orthorhombic ReMoW<sub>2</sub>B<sub>4</sub> (space group Pmm2, No. 25) | r²SCAN | ρ<sub>calc</sub>: 14.03 g/cm^3 | formation energy with respect to competing phases: 74 meV/atom | cohesive energy of the solid: 7.07 eV atom⁻¹ | DOS at E<sub>F</sub>: 0.39 per eV per atom
cubic Ta<sub>4</sub>Ag<sub>3</sub>O<sub>12</sub> (space group Im-3, No. 204) | r²SCAN | ρ<sub>calc</sub>: 8.73 g/cm^3 | formation energy with respect to competing phases: 24 meV/atom | cohesive energy of the solid: 6.24 eV atom⁻¹ | DOS at E<sub>F</sub>: 0.43 per eV per atom
Ca2Lu3Bi3 (space group P63/mcm) | r²SCAN | ρ<sub>calc</sub>: 8.98 g/cm^3 | formation energy with respect to competing phases: 103 meV/atom | cohesive energy of the solid: 3.72 eV atom⁻¹ | DOS at E<sub>F</sub>: 0.58 per eV per atom
orthorhombic SbSF (space group Cmc2<sub>1</sub>, No. 36) | r2SCAN+D4 | ρ<sub>calc</sub>: 4.59 g/cm^3 | formation energy with respect to competing phases: 52 meV/atom
tetragonal potassium manganese fluoride (space group I4/mcm, No. 140) | r²SCAN | ρ<sub>calc</sub>: 3.45 g/cm^3 | formation energy with respect to competing phases: -23 meV/atom | cohesive energy of the solid: 4.34 eV atom⁻¹; vs experiment: KMnF3 (perovskite, Pm-3m): density = 3.42 g/cm³
tetragonal ZnCdK<sub>4</sub>S<sub>4</sub> (space group I-4, No. 82) | r2SCAN+rVV10 | ρ<sub>calc</sub>: 2.98 g/cm^3 | formation energy with respect to competing phases: 58 meV/atom | cohesive energy of the solid: 3.07 eV atom⁻¹
tetragonal PdRb<sub>2</sub>I<sub>5</sub> (space group P4/mmm, No. 123) | r²SCAN | ρ<sub>calc</sub>: 4.33 g/cm^3 | formation energy with respect to competing phases: 14 meV/atom | cohesive energy of the solid: 2.46 eV atom⁻¹
orthorhombic OsSrH<sub>8</sub> (space group Ccce, No. 68) | GGA-PBE | ρ<sub>calc</sub>: 4.97 g/cm^3 | formation energy with respect to competing phases: -25 meV/atom | cohesive energy of the solid: 3.10 eV atom⁻¹